DFT-r2SCAN predicts that the (100) surface plane of HfRh3B in Pm-3m (HfRh termination above Rh2B and, on the other side, Rh2B termination above HfRh) has a γ_avg of 2.28 J m⁻² and a mean direction-averaged surface stress (tensile positive) of 2.6 N/m.

DFT-HSE06 predicts that the (101) surface plane of scheelite-type calcium molybdate in I4_1/a (CaO termination above O, from the bulk band edges) has an ionization potential of 7.11 eV.

r²SCAN+rVV10 with HSE06 band edges predicts that a Cl_{S} center in platinum(IV) sulfide in R-3m (in the growth that favours it most) has a defect formation energy with EF halfway between the VBM and CBM of 1.22 eV.

r²SCAN with HSE06 band edges predicts that a v_{P} center in Ca4AsPO in I4mm (remark: further charges may be stable) has a (+2/+3) CTL above the VBM of 0.25 eV, a (+2/+3) CTL below the CBM of 1.78 eV, a (+1/+2) CTL above the VBM of 1.01 eV, a (+1/+2) CTL below the CBM of 1.01 eV, a (0/+1) CTL above the VBM of 2.02 eV and a (0/+1) CTL below the CBM of 0.01 eV.

DFT-r2SCAN gives dilute-limit Si incorporation in hafnium indium carbide MAX phase (remark: it replaces In) an enthalpy of solution at saturation of 1.17 eV and a ΔV on adding the solute of -6.0 Å³ per solute atom.

r²SCAN with HSE06 band edges predicts that a v_{O} center in Sr2ZnO3 in Pnma (site 4c at 0.17 0.25 0.77) (remark: further charges may be stable) has a (+1/+2) CTL above the VBM of 2.56 eV, a (+1/+2) CTL below the CBM of 1.74 eV, a (0/+1) CTL above the VBM of 3.00 eV and a (0/+1) CTL below the CBM of 1.29 eV.

r²SCAN+rVV10 with HSE06 band edges gives a v_{Si} center in Ag2CdSiTe2Se2 in C2 (in the growth that favours it most) a formation energy at the VBM for charge state -4 of 7.04 eV.

r²SCAN+rVV10 gives the (010) surface plane of C12H8N2O6U in Cc (a half layer of O termination above H (out of C2OH), a half layer of C, H, C2O (out of C2OH), a half layer of O and C, from the bulk band edges) an ionization potential of 7.34 eV.

r²SCAN+rVV10 with HSE06 band edges predicts that a F_{S} center in InAsS3 in Pnma (site 4c at 0.0 0.25 0.88, in the growth that favours it most) (remark: further charges may be stable) has a formation energy at the VBM for charge state +1 of -0.99 eV.

r²SCAN with HSE06 band edges gives an Al_{Si} center in ZrSi2O6 in C2/c (in the growth that favours it most) (remark: further charges may be stable) a defect formation energy with EF halfway between the VBM and CBM of 0.38 eV.

DD-RSH-CAM predicts that a v_{O} center in FrSc(SeO4)2 in P-3 (site 2d at 1/3 2/3 0.13) (remark: further charges may be stable) has a (+1/+2) CTL above the VBM of 2.24 eV, a (+1/+2) CTL below the CBM of 6.91 eV, a (0/+1) CTL above the VBM of 3.17 eV and a (0/+1) CTL below the CBM of 5.97 eV.

DFT-r2SCAN gives the (110) surface plane of Zr4NbC5 in I4/mmm (Zr4NbC5 termination above Zr4NbC5) a mean in-plane tensile surface stress of 2.7 N/m.